First-principles data

formula & symmetry & theory & remark & mixing enthalpy with respect to R-3 BaSbO$_{3}$ and R-3 BaAsO$_{3}$ [meV atom⁻¹] \\
\hline
AsBa$_{2}$O$_{6}$Sb & #225 & r²SCAN & doubtful: the cell and its end members may not have kept one structure & 8.661 \\